Computed values

We ran HSE06 hybrid DFT on ordered Sr2TeBr0.5Cl1.5 in Cm and found that its computed smallest direct gap is 3.851 eV.